Simulation summary

crystal & space group & system & method & QTAIM charge of the Ca atom with the defect in the -2 charge state [e] \\
\hline
2H-MoTe2 & P63/mmc, No. 194 & Ca dopant on a Mo site & r2SCAN+rVV10 & 1.27 \\